DFT results

## triclinic C32H28Ag2F2N2O4 (P-1, No. 2)
r2SCAN+rVV10 shifted to the HSE06 gap results
photon energy hν at the 1 per micron onset of direct absorption: 4.25 eV
computed onset–gap separation (E_onset − E_gap): 0.62 eV
photon energy hν at the 10 per micron onset of direct absorption: 4.62 eV
α_direct at λ = 589 nm: 0.00 per μm
ideal solar cell efficiency η (thickness L = 0.5 μm, direct absorption): 0.1 %

## orthorhombic Pr2NCl3 (Ibam, No. 72)
r2SCAN shifted to the HSE06 gap results
remark: 4f levels left out
photon energy hν at the 1 per micron onset of direct absorption: 4.52 eV
computed onset–gap separation (E_onset − E_gap): 0.10 eV
photon energy hν at the 10 per micron onset of direct absorption: 4.78 eV
α_direct at λ = 589 nm: 0.00 per μm
ideal solar cell efficiency η (thickness L = 0.5 μm, direct absorption): 0.0 %